Simulation summary

According to r2SCAN meta-GGA, MnNi3Ga in I4/m, tetragonal has a net magnetic moment of 0.9 μB/atom.
According to r2SCAN meta-GGA, CdAlAsSe in Pca21, orthorhombic has a volume of 25 Å³/atom.
At the r²SCAN+rVV10 level, the (10-17) surface of ilmenite-type MgGeO3 in R-3 shows a surface energy of 1.5 J/m2.
According to ensemble Monte Carlo (on r²SCAN's valleys corrected by HSE06), Zn2In2S5 in P63mc has a drift velocity of electrons at 100 kV/cm of 1.15 10⁷ cm/s.
According to r²SCAN+rVV10, KAg3TeSe in P-1, triclinic has a density of 6.17 g/cm³, an energy above competing phases of 23 meV/atom and a cohesive energy of 3.05 eV/atom.
According to r2SCAN meta-GGA, Rb2Zn3O4 in C2/c, monoclinic has a volume of 15 Å³/atom.
According to anisotropic Eliashberg theory in r²SCAN, Ti4Co7Si6 in Im-3m has a superconducting temperature by anisotropic Eliashberg theory in r2SCAN, with any correction for spin-orbit coupling of 0.0 K.
At the r²SCANh level, Rb2TeS4 in P21/c, monoclinic (remark: without LO-TO splitting) shows a highest zone-center phonon frequency of 514 cm-1.
Experiment gives FeWO4 (P2/c) a formation enthalpy of -1184 kJ/mol, or -2.045 eV/atom (298 K). At the r²SCAN+U level, ferberite (FeWO4) in P2/c, monoclinic shows a formation energy of -2.0 eV/atom.
At the HSE06 hybrid DFT level, FeAl2S4 in P-3m1 shows a theoretical band gap of 2.4 eV.
At the Boltzmann transport at a constant relaxation time (r²SCAN's bands fitted to HSE06's, with spin-orbit coupling) level, SrCuScTe3 in Cmcm, orthorhombic (temperature: 600, bands: hse06, doping: 19) shows a Seebeck coefficient with 10¹⁹ electrons per cm³ at 600 K from the bands alone of -330 μV/K, a conductivity mass with 10¹⁹ electrons per cm³ at 600 K of 0.57 mₑ, a complexity factor with 10¹⁹ electrons per cm³ at 600 K of 1.2, a peak power factor with electrons at 600 K for 10 fs of 11.1 μW/(cm K²), a peak power factor with electrons at 600 K for 10 fs along the best axis of 27.1 μW/(cm K²) and a ratio of the best axis's peak power factor with electrons at 600 K to the worst axis's at that doping of 9.5.
At the r2SCAN meta-GGA level, a Cs2CdSnTe4(100) slab in I-4, tetragonal shows a surface energy of 0.2 J/m2.
At the r²SCAN+U level, Cu5O2(AsO4)2 in P-1, triclinic shows a largest atomic moment of 0.71 μB, a magnetisation of 0.00 T and a lead of parallel spins over the best other order of -20 meV per magnetic atom.
According to HSE06 hybrid DFT, chalcopyrite ZnSnP2 in I-42d, tetragonal has a net magnetic moment of 0.0 μB/atom.
At the r2SCAN meta-GGA level, BaGa2As2O7 in Pnma, orthorhombic shows a net magnetic moment of 0.0 μB/atom.
At the r2SCAN meta-GGA level, Sc2CoGeSi in C2/m, monoclinic (remark: the magnetic order is undecided) shows a largest atomic moment of 0.74 μB, a magnetisation of 0.00 T, a size of the spin polarisation at Fermi level of 0.00 % and a lead of parallel spins over the best other order of -1 meV per magnetic atom.